Li2BaGeSe4 (I-42m) / HSEsol / formation energy per atom -1.31 eV per atom
Sr2YSi6 (I41/amd) / DFT (r2SCAN) / formation energy per atom -0.46 eV per atom